Within r2SCAN on r2SCAN+rVV10 geometries, a Si atom (bonded to 2 F, and to N of the surface) of intact adsorbed SiF2 on β-Si₃N₄ (0001) facet functionalized with NH₂ at 6.0/nm² and NH at 6.0/nm² (θ = 0.67 nm⁻²) (remark: at best metastable, as a reacted form is lower) is found to have a Si Bader charge (ground state) of 1.71 e, a final-state Bader charge of Si, including the core-hole charge of 2.06 e and an adsorbate Bader electron gain in the core-hole state (overstates charge transfer) of 0.36. Within r2SCAN on r2SCAN+rVV10 geometries, a surface Si atom (bonded to 4 Si; level with the surface's top heavy atom; one of 3 alike) of bare Si(111), with adatoms and rest atoms (2×2) (remark: the real surface's full reconstruction is left out) is found to have a Si Bader charge (ground state) of 0.11 e and a final-state Bader charge of Si, including the core-hole charge of -0.67 e. A surface Si atom (bonded to 3 O, and to O of the adsorbate; 1.2 Å below the adsorbate-free surface's top heavy atom) beside reacted RuO4 (turned into CH3O4Ru (with CH3 from the slab, on Si)) on amorphous SiO2 with 4.1 Si-CH3 per nm² (coverage 0.69 per nm²) was studied in r2SCAN on r2SCAN+rVV10 geometries (remark: one small patch, and a learned potential made the glass; other products may be lower), where its Si Bader charge (ground state) equals 3.21 e and its final-state Bader charge of Si, including the core-hole charge equals 3.44 e.